Computed values

1. silicon, complex of a Sb substitutional and a single vacancy, charge 0, spin 1/2, about Cs symmetry, nucleus: Sb with 3 Si at 2.57 to 2.59 Å, part of the defect, 3.58 Å from the atom with the most spin: PBEsol on HSE06 geometries (remark: the ground state is unsure) electric quadrupole coupling eQV_zz/h of the antimony-121 nucleus 152 MHz, net unpaired spin inside the atomic Voronoi polyhedron 0.022 electrons